Calculated properties

crystal	symmetry	theory	result
cesium hexafluorostannate	P-3m1, No. 164	hybrid DFT (HSE06)	theoretical E_g^dir 8.13 eV
CrSeCl	Pmmn, No. 59	DFT (r2SCAN)	volume per atom 22.6 Å³/atom
YTiCl7	R3, No. 146	r2SCAN+D4	ΔH_f -2.15 eV/atom
NaBaAsO4	P3m1, No. 156	DFT (r2SCAN)	high-frequency dielectric constant ε_∞ (r2SCAN) 2.93